| Formula | Space group | Case | Theory | Remark | Result | lab value |
|---|---|---|---|---|---|---|
| Ba4Y3AgAl4O15 | P63mc | - | HSE06 | - | computed band gap 4.7 eV | - |
| Ta9W | Cmmm | - | r2SCAN | - | room-temperature resistivity 18 μΩ cm | - |
| Sr16Al8Ta3Nb5O48 | P4/mmm | - | Meep, on r2SCAN with the gap of HSE06 | - | WGP extinction ratio at 193 nm 49.1 dB; pass-axis transmittance of the wire grid at 193 nm 27 % | - |
| intermetallic ReOs6Ir | Pmm2 | - | r2SCAN | - | crystallographic density D_x 22.39 g cm⁻³; signed distance to the hull of all other phases (positive above) 19 meV atom⁻¹; atomization energy per atom 7.98 eV atom⁻¹; density of states at the Fermi level 0.52 per eV per atom | - |
| ZrS2 (zirconium(IV) sulfide) | P-3m1 | - | G0W0 with spin-orbit coupling | - | computed band gap 1.8 eV | band gap 1.7 eV |
| BaSr3Sc2Ga2O10 | Ama2 | - | r2SCAN | - | average volume per atom 15 Å³ per atom | - |
| lithium calcium aluminum silicide (LiCa2AlSi2) | P2_1/m | - | r2SCAN | - | computed band gap 0.0 eV | - |
| Ni4GeSi3 | Pm | - | PBEsol | - | phonon-limited electrical resistivity at room temperature in the lowest-resistivity direction 9.05 μΩ cm; ratio of the resistivity along the least conductive direction to that along the most conductive 1.09; phonon-limited electrical resistivity at 77 K from the Ziman formula 1.15 μΩ cm; phonon-limited (1/ρ)(dρ/dT) at room temperature 0.383 % per K; Drude relaxation time at room temperature 18.9 fs; PBEsol plasma energy 5.26 eV | - |
| LaGaTeO6 | P312 | - | r2SCAN | - | E_f -2.2 eV atom⁻¹ | - |
| iron vanadium oxide (FeV2O6) | C2/c | - | r2SCAN+U | - | modulus of elasticity in shear 30 GPa; elastic modulus (E) 77 GPa | - |
| LiIn3GaP3TeS | Imm2 | - | r2SCAN+rVV10 | - | bulk elastic modulus 54 GPa | - |
| CuCdAuSiTe4 | Pc | - | r2SCAN+rVV10 | - | phonon thermal conductivity κ_ph in the direction where it is highest, from the Boltzmann equation with r2SCAN at room temperature 0.56 W/m-K | - |
| Ti6Os5Zn | P4/mmm | - | PBEsol | - | modulus of elasticity in shear 126 GPa; elastic modulus (E) 321 GPa | - |
| Ti8O5N3F8 | P4/mmm | - | r2SCAN | - | E_f -3.1 eV atom⁻¹ | - |
| Nd2Te3 (neodymium sesquitelluride) | Pnma | - | HSE06 | 4f levels left out | computed E_g (direct) 0.37 eV | Nd2Te3 (Th3P4 type, I-43d): band gap 0.6 eV |
| intermetallic CaInSn | P6_3mc | (20-23) surface plane | r2SCAN | - | surface energy 0.5 J/m2 | - |
| intermetallic MnCoNi2 | P4/mmm | - | r2SCAN | - | largest atomic magnetic moment 3.54 μB; magnetization 1.76 T; unsigned degree of spin polarisation at E_F 39 %; FM stabilisation energy against the most favourable competing order 90 meV per magnetic atom | - |
| aluminum molybdenum oxide (AlMoO4) | C2/m | temperature: 300 | Boltzmann equation in r2SCAN | - | r2SCAN BTE lattice thermal conductivity at room temperature, averaged over x, y and z 26.76 W/m-K; κ_lat along the lowest-conductivity axis (T = 300 K, BTE, r²SCAN) 16.85 W/m-K; lattice thermal conductivity anisotropy ratio κ_max/κ_min at room temperature (BTE, r2SCAN) 2.14; mean relative phonon linewidth at room temperature (BTE, r2SCAN) 1.04 %; ratio of coherence conductivity κ_c to total lattice thermal conductivity κ_L at room temperature (BTE with the r2SCAN functional) 2.30 % | - |
| Ca9In3O2 | P-3m1 | (10-12) surface | r2SCAN | - | vacuum work function 2.9 eV | - |
| SiP2 (silicon diphosphide) | Pnnm | - | r2SCAN | - | crystallographic density D_x 3.10 g cm⁻³; signed distance to the hull of all other phases (positive above) 46 meV atom⁻¹; atomization energy per atom 3.92 eV atom⁻¹; density of states at the Fermi level 0.12 per eV per atom | - |
| rubidium cadmium germanide (Rb2CdGe) | Cmcm | (311) surface plane | r2SCAN | perhaps lowered by a distortion | surface energy 0.4 J/m2 | - |
| AlCl3 (aluminum trichloride) | Fddd | temperature: 300 | Boltzmann equation in r2SCAN | - | lattice thermal conductivity (κ_xx + κ_yy + κ_zz)/3 at room temperature in r2SCAN 4.3 W/m-K; κ_lat along the lowest-conductivity axis (T = 300 K, BTE, r²SCAN) 2.87 W/m-K; lattice thermal conductivity anisotropy ratio κ_max/κ_min at room temperature (BTE, r2SCAN) 1.82; mean relative phonon linewidth at room temperature (BTE, r2SCAN) 2.14 %; ratio of coherence conductivity κ_c to total lattice thermal conductivity κ_L at room temperature (BTE with the r2SCAN functional) 8.78 % | - |
| iron rhodium oxide (FeRhO3) | C2/m | - | r2SCAN+U | - | computed E_g (direct) 1.31 eV | - |
| Nd2WO6 (neodymium oxytungstate) | P2_12_12_1 | gap: HSE06 | Meep, on r2SCAN+U with the gap of HSE06 | - | two-pitch best-focus delta of the mask 9.2 nm; image contrast of the mask's dense lines 99.9 % | - |
| Rh4NbV3O16 | P1 | - | Meep, on r2SCAN+U with the gap of HSE06 | - | wire-grid ER (365 nm) 21.4 dB; optical transmittance of the wire grid at a wavelength of 365 nm 68 % | - |
| cobalt aluminum oxide (Co2Al4O9) | P-3c1 | temperature: 300 | HSE06 | - | κ_L along the highest-κ_L direction (BTE, HSE06, 300 K) 35.31 W/m-K; isotropic average of κ_l at room temperature in the absence of isotopic disorder (HSE06 Boltzmann transport calculation) 35.30 W/m-K; 4ph share of the total scattering rate of heat-carrying phonons at room temperature (HSE06 phonon BTE) 1.8 %; Λ at κ_cum/κ_L = 0.5 (HSE06 phonon BTE, 300 K) 99.2 nm; lattice thermal conductivity κ_a at room temperature (Boltzmann transport, HSE06 hybrid functional) 34.77 W/m-K; κ_ph,b (300 K, HSE06 BTE) 34.77 W/m-K | - |
| Ra2GeO4 | Pnma | (001) surface plane | r2SCAN | - | surface energy 0.6 J/m2 | - |
| CaMo2O7 | P21 | - | r2SCANh | - | E_f -2.4 eV atom⁻¹ | - |
| BaZr2CoNiBiSb2 | P3m1 | - | HSE06 | - | computed E_g (direct) 0.83 eV | - |
| Be5Si2N6 | C222 | - | HSE06 | - | computed band gap 4.4 eV | - |
| Y4Se3S | Cmmm | - | r2SCAN | - | relative spread of the superconducting gap over the Fermi surface (r2SCAN, with any SOC correction) 76 %; London magnetic penetration depth of the defect-free crystal (r2SCAN plus any SOC correction) 65 nm; coherence length ξ of the defect-free superconductor from r2SCAN, with any correction for spin-orbit interaction 537 nm; λ⟨ω²⟩ (r2SCAN, with any SOC correction) 123 meV²; ω_log (r2SCAN, with any SOC correction) 12.9 meV | - |
| calcium copper oxide (CaCu2O4) | I4_1/a | - | an independent-particle absorption spectrum (r2SCAN+U) | - | theoretical maximum solar cell efficiency for a film 100 nm thick 19.4 % | - |